Simulation summary

Calculations on an O atom (bonded to 3 In; 3.64 Å from the defect) at interstitial H (charge -1; as a hydroxyl; nearest metals Ga at 2.6 Å, Zn at 2.6 Å, Ga at 2.7 Å, Zn at 2.7 Å and In at 3.0 Å) in amorphous InGaZnO4 (cooled at 270 K/ps) with r2SCAN (remark: not checked against measurements; a learned potential made the glass; it may ionize in a larger cell; metals trap two of the electrons, and in HSE06 such forms are almost never as stable as charge +1; includes a lasting rearrangement of the glass; without the cell's charged background, about 0.2 eV higher per unit of positive charge; with the core hole its sign may differ) yield an initial-state contribution to the O 1s binding energy shift from the average over O atoms in the defect-free film of -0.67 eV and an O 1s binding energy shift in the initial-state approximation, relative to the same atom without the defect of -0.41 eV.